{"formula": "gas-phase dissociative ionization e⁻ + MeNHNH2 → NH2NHCH2⁺ + H + 2 e⁻", "case": "parent molecule: methylhydrazine", "xc": "CCSD(T)//ωB97X-D3(BJ)", "thermochemical threshold energy at 0 K [eV]": 9.87}
{"formula": "gaseous RhOCl⁻", "case": "quartet, anion of: chlorooxorhodium", "xc": "PBE0-D3(BJ)//ωB97X-D3(BJ)", "remark": "the doublet is spin-contaminated, so the true gap may differ much", "electronic energy of the doublet relative to the quartet [eV]": 0.26}
{"formula": "cleavage of the CCl3–Cl bond in gas-phase CCl4", "xc": "ωB97M-V//ωB97X-D3(BJ)", "remark": "not checked against measurements", "bond dissociation energy at 0 K [eV]": 2.92}
{"formula": "4H-SiC", "sg": "P63mc", "case": "O on C's site next to O on C's site, 4H polytype, charge +1, spin 1/2, on the hexagonal site of C and the hexagonal site of C, about C1 symmetry, nucleus: Si with 1 O at 1.68 Å, 2 C at 1.87 to 1.88 Å and 1 Si at 2.36 Å, 3.06 Å from the atom with the most spin", "xc": "DD-PBE0 on HSE06 geometries", "remark": "this charge is never the stable one", "net spin on the atom (in its Voronoi cell) [electrons]": 0.080}
{"formula": "gas-phase dissociative electron attachment e⁻ + SnCl3(OiPr) → SnCl2(OiPr) + Cl⁻", "xc": "PBE0-D3(BJ)//ωB97X-D3(BJ)", "remark": "not checked against measurements", "thermochemical threshold energy at 0 K [eV]": 0.00}
{"formula": "Si(100) (bare, buckled dimers, p(2×2)) vs. Al2O3 (amorphous, 7.2 OH nm⁻²)", "case": "initial uptake of SiCl4 with no inhibitor, precursor at 10 Pa", "xc": "transition-state theory on rev-vdW-DF2//r2SCAN+rVV10 (no better than guessing on published processes)", "remark": "this method missed its lab check on sticking probabilities; first steps on ideal surfaces, not a film's selectivity; one patch of a glass that a learned potential made; the limits are for a further step that takes 1 s or no time; the slab has a lower form; this approach missed its lab check on selectivity; uptake on Al2O3 may be too high; uptake on bare Si may be too low", "lower limit of log10 of the uptake rate on bare Si over that on Al2O3 (600 °C)": -2.4, "upper limit of log10 of the uptake rate on bare Si over that on Al2O3 (600 °C)": -1.0}
{"formula": "amorphous In-Ga-Zn-O (In:Ga:Zn = 4:2:3)", "case": "O atom (bonded to 3 In; 1.78 Å from the defect) at interstitial H (charge +1; as a hydroxyl; nearest metals Zn at 2.3 Å, Zn at 2.4 Å, Zn at 2.8 Å, In at 2.9 Å and Zn at 2.9 Å)", "xc": "HSE06 on r2SCAN geometries", "remark": "such values missed their lab check; a learned potential made the glass", "quadrupole coupling C_Q of ¹⁷O [MHz]": 3.20}
{"formula": "gaseous Zr(NHMe)4", "case": "name: tetrakis(methylamido)zirconium", "xc": "ωB97X-D3(BJ)", "zero-point energy [eV]": 5.825}
{"formula": "perovskite modification of LaScO3", "case": "(111) film at -2% biaxial strain, space group P21/c, pseudocubic axes a ≤ b ≤ c", "xc": "PBEsol on r2SCAN+rVV10 geometries", "remark": "not checked against measurements", "mean Born effective charge of O along a [e]": -2.69, "mean Born effective charge of O along b [e]": -2.80, "mean Born effective charge of O along c [e]": -2.80}
{"formula": "AlN (aluminum nitride)", "case": "antisite nitrogen on the aluminum sublattice, net spin 0 μB at charge 0 and 1 μB at charge -1, in a metastable form at charge 0", "xc": "HSE06 + one-dimensional multiphonon theory", "remark": "a lower electronic state was found; such values missed their lab check badly, and real capture can be far faster", "direct multiphonon capture cross-section at 300 K (electron capture at charge 0) [cm²]": 9.4e-24, "direct multiphonon capture cross-section at 150 K (electron capture at charge 0) [cm²]": 2.7e-24, "direct multiphonon capture cross-section at 450 K (electron capture at charge 0) [cm²]": 5.8e-23, "direct multiphonon capture coefficient at 300 K (electron capture at charge 0) [cm³/s]": 2e-16, "activation energy of the capture cross-section near 300 K (electron capture at charge 0) [eV]": 0.09}
{"formula": "the gas-phase dissociative ionization e⁻ + AlH(NiPr2) → AlH⁺ + NiPr2 + 2 e⁻", "xc": "B2GP-PLYP-D3(BJ)//ωB97X-D3(BJ)", "remark": "not checked against measurements", "thermochemical threshold energy at 0 K [eV]": 10.59}
{"formula": "amorphous In-Ga-Zn-O (In:Ga:Zn = 2:1:2)", "case": "O atom (neighbours Zn at 1.96 Å (which has 4 O), In at 2.08 Å (5 O), In at 2.09 Å (6 O); 3.01 Å from the defect) at an O vacancy (charge 0; the missing O was bonded to 1 In and 2 Ga; nearest metals Ga at 1.6 Å, Ga at 1.6 Å, In at 2.7 Å, Ga at 3.2 Å and Zn at 3.3 Å)", "xc": "r2SCAN with a full core hole", "remark": "such values missed their lab check; a learned potential made the glass", "shift of the onset of the O K-edge absorption (relative to the same atom without the defect) [eV]": -0.16, "shift of the centroid of the O K-edge absorption (relative to the same atom without the defect) [eV]": 0.07}
{"formula": "the gas-phase reaction AuMe(py) → AuMe + pyridine", "case": "py: pyridine", "xc": "CCSD(T)//PBE0-D3(BJ)", "bond dissociation enthalpy at 298 K [kJ/mol]": 131.9}
{"formula": "scission of surface-bound CH2CC(C)CHCHC into surface-bound CH2CCCHCHC and a carbon adatom on the Ni/Si termination of NiSi(111)", "xc": "harmonic transition-state theory on RPBE//rev-vdW-DF2", "log10 of the forward rate constant in s⁻¹ (200 °C)": -3.2, "log10 of the forward rate constant in s⁻¹ (300 °C)": -0.5, "log10 of the forward rate constant in s⁻¹ (400 °C)": 1.5}
{"formula": "CHCHCHCHCCHC* → CCHCHCHCCHC* + H* on Ru(10-11)", "xc": "rev-vdW-DF2", "C-H distance in the transition state (breaking bond) [Å]": 1.46, "magnitude of the transition state's imaginary frequency (rigid slab) [cm-1]": 672, "net Bader charge on the adsorbate in the transition state [e]": -1.38, "zero-point correction to the forward barrier [eV]": -0.14}
{"formula": "OH-terminated amorphous SiO2 (4.1 OH nm⁻²)", "case": "bis(ethylbenzene)molybdenum adsorbed on a full inhibitor layer of acetic acid (bound by AcOH + OH* → C2H3O2* + H2O; 3.4 per nm²), 1.45 nm² cell, gas at 10 Pa", "xc": "transition-state theory on r2SCAN+rVV10", "remark": "not checked against measurements; one patch of a glass that a learned potential made; the slab has a lower form; with estimated vibrations", "log10 of the equilibrium fractional coverage by the intact molecule, ignoring reactions (250 °C)": -8.6}
{"formula": "clean RuAl(110)", "case": "C atom (bonded to 2 H, N and C; C-N 1.46 Å, C-C 1.52 Å) of intact adsorbed SiH3(NEt2), coverage 1.00 per nm²", "xc": "RPBE ΔSCF on r2SCAN+rVV10 geometries", "remark": "its lab check passed, but had no case like this; at best metastable, as a reacted form is lower", "core-level C 1s binding energy (from the Fermi level, calibrated to one measured line) [eV]": 285.61}
{"formula": "clean a-HfO2", "case": "etch step *HfF3 + HF(g) → *HfF3-F + H (on 1 O) (HF splitting its H-F bond; once the site has reacted with 3 HF), 1.19 nm² cell", "xc": "r2SCAN+rVV10", "remark": "one patch of a glass that a learned potential made", "Bader charge of the reacting O atom at the transition state [e]": -1.36, "Bader charge of the reacting Hf atom at the transition state [e]": 2.83, "Bader charge of the reacting F atom at the transition state [e]": -0.77, "Bader charge of the reacting H atom at the transition state [e]": 0.72}
{"formula": "L12 Ag3Mg", "xc": "hybrid DFT (HSE06)", "remark": "not checked against measurements", "product ρλ of resistivity and mean free path (constant mean free path) [×10⁻¹⁶ Ω m²]": 8.66}
{"formula": "gas-phase reaction BiH2Ph → BiH2 + Ph", "xc": "CCSD(T)//PBE0-D3(BJ)", "remark": "not checked against measurements", "bond dissociation enthalpy at 298 K [kJ/mol]": 244.7}
{"formula": "gas-phase reaction HfEtCl3 → HfEtCl2 + Cl", "xc": "a collision-limit estimate on ωB97M-V//PBE0-D3(BJ)", "remark": "not checked against measurements", "log10 of an upper bound on the high-pressure rate constant in s⁻¹ (200 °C)": -40.7, "log10 of an upper bound on the high-pressure rate constant in s⁻¹ (300 °C)": -30.6, "log10 of an upper bound on the high-pressure rate constant in s⁻¹ (400 °C)": -23.5}
{"formula": "AlSb (aluminum antimonide)", "case": "hydrogen interstitial defect, charge -1, no free-carrier scattering, 1e20 defects/cm³", "xc": "PBEsol (partly with r2SCAN force constants) + T-matrix and Boltzmann transport", "remark": "the same calculation in r2SCAN missed its lab check on dopants that give free carriers; the defect's scattering is probably a little low", "mean phonon-defect scattering rate (0.5 THz) [ns⁻¹]": 0.049, "mean phonon-defect scattering rate (1 THz) [ns⁻¹]": 1.2, "mean phonon-defect scattering rate (1.5 THz) [ns⁻¹]": 46, "mean phonon-defect scattering rate (2 THz) [ns⁻¹]": 58, "mean phonon-defect scattering rate (3 THz) [ns⁻¹]": 50}
{"formula": "amorphous In-Ga-Zn-O (In:Ga:Zn = 2:1:3)", "case": "Ga atom (neighbours O at 1.86, 1.89, 1.89 and 1.93 Å; H at 1.82 Å; nearest metal Zn at 2.87 Å; 1.82 Å from the defect) at an O vacancy holding two H (charge +2; as one H on metal and a hydroxyl; the missing O was bonded to 1 In and 3 Zn; nearest metals Zn at 1.7 Å, Zn at 2.2 Å, Zn at 2.2 Å, In at 2.5 Å and Zn at 3.0 Å)", "xc": "LAK on r2SCAN geometries", "remark": "such values missed their lab check; a learned potential made the glass", "quadrupole coupling C_Q of ⁷¹Ga [MHz]": -9.6, "field-gradient asymmetry η": 0.44}
{"formula": "Ge–Ge bond oxidation by H2O2 in water (GeH(GeH3)(SiH3)-GeH3 cluster model of SiGe)", "case": "3 further explicit waters, etchant at 1 mol/L, one-step oxidation", "xc": "ωB97M-V/SMD//B3LYP-D4", "remark": "this method missed its lab check; the change with temperature is unreliable; B3LYP-D4 and ωB97M-V disagree, so the saddle may be misplaced; probably too high, as this functional overestimates saddles with a long O-O bond; ωB97M-V's barriers for Ge and SiGe are far above those from measured etch rates", "Gibbs energy barrier at 80 °C (largest rise from the reactants or any minimum reached first) [kJ/mol]": 193.3, "log10 of the Eyring rate per bond in s⁻¹ (80 °C, 1 mol/L of etchant)": -15.7}
{"formula": "rearranged form of bare β-Si3N4(0001), after replacing 2 N by 3 O at 2.7 places per nm²", "case": "reaction 2 N(surface) + 3 H2O(g) → 3 O(surface) + 2 NH3(g), 1.50 nm² cell", "xc": "RPBE//r2SCAN+rVV10", "remark": "not checked against measurements; a rebuilt layer, which a real surface needn't reach; its edge-sharing tetrahedra may be unusually reactive", "mean reaction energy (from zero up to this coverage) [eV]": -4.73, "mean reaction energy (from 2.0 per nm² up to this coverage) [eV]": -3.83}
{"formula": "gas-phase reaction ZnF2 + H2O → ZnF(OH) + HF", "xc": "transition-state theory on r2SCAN-D4//PBE0-D3(BJ)", "remark": "not checked against measurements; the saddle lies below the separated products; the reactants first form a complex; the barrier from the reactants' complex may be much higher", "log10 of the rate per molecule in s⁻¹ under 100 Pa of the co-reactant (200 °C)": 4.8, "log10 of the rate per molecule in s⁻¹ under 100 Pa of the co-reactant (300 °C)": 5.2, "log10 of the rate per molecule in s⁻¹ under 100 Pa of the co-reactant (400 °C)": 5.4}
{"formula": "Si0.5Ge0.5(100)-(2×1):H with one H per dimer atom", "case": "surface Ge atom (bonded to 2 H and 2 Ge; 0.1 Å above the adsorbate-free surface's top heavy atom) beside reacted H2O2 (split into 2 × OH (on Si)), coverage 0.82 per nm²", "xc": "r2SCAN ΔSCF on r2SCAN+rVV10 geometries", "remark": "one random arrangement of the alloy; a 3p hole stands in for the 3d one; other products may be lower", "core-level Ge 3d5/2 binding energy (from the vacuum level of the adsorbate-free surface, calibrated to one measured line) [eV]": 34.24, "core-level Ge 3d5/2 binding-energy shift (relative to the substrate's own line) [eV]": 0.60, "initial-state part of the Ge 3d5/2 shift (relative to the substrate's own line) [eV]": 0.22, "final-state (screening) part of the Ge 3d5/2 shift (relative to the substrate's own line) [eV]": 0.38}
{"formula": "(-111)-oriented monoclinic ZrO2 after surface hydroxylation (4.5 × 10¹⁴ OH/cm² in bridging sites)", "case": "O atom (in CH3O3S; bonded to S, and to Zr of the surface; one of 2 alike) of reacted MeSO3H (split into CH3O3S (on Zr) and H (on O)), coverage 0.75 per nm²", "xc": "PBEsol ΔSCF on r2SCAN+rVV10 geometries", "remark": "not checked against measurements; other products may be lower", "core-level O 1s binding-energy shift (relative to O bonded to S in gaseous MeSO3H) [eV]": -1.40}
{"formula": "TiP2 (titanium diphosphide)", "sg": "Pnma", "xc": "optB88-vdW//rev-vdW-DF2", "remark": "not checked against measurements", "harmonic enthalpy of formation at 298 K (from solid Ti and black phosphorus) [eV/atom]": -0.827}
{"formula": "CsCl-type MgTl", "xc": "PBEsol + Boltzmann transport with electron-phonon scattering", "remark": "the same calculation in r2SCAN missed its lab check on Hall coefficients for a constant mean free path; may not be converged", "ordinary weak-field Hall coefficient at 295 K (negative if electron-like) [×10⁻¹⁰ m³/C]": -0.079, "phonon-limited Hall mobility at 295 K [cm²/(V s)]": 0.87}
{"formula": "[ReO3Cl(H2O)2] dissolved in water", "case": "distorted octahedral, singlet", "xc": "ωB97M-V/SMD//B3LYP-D4 with no outer waters", "HOMO energy [eV]": -10.888, "LUMO energy (may be a diffuse state) [eV]": -0.815, "continuum solvation energy [kJ/mol]": -125.4, "dipole moment [D]": 11.67}
{"formula": "wurtzite Ga0.75Sc0.25N with Lu on 12.5% of the cation sites", "case": "stress-free, one quasi-random Ga30Sc12Lu6N48 cell, uniform polarization reversal through the layered hexagonal structure", "xc": "HSE06 on r2SCAN+rVV10 geometries", "remark": "not checked against measurements", "switching barrier [meV per formula unit]": 189.7}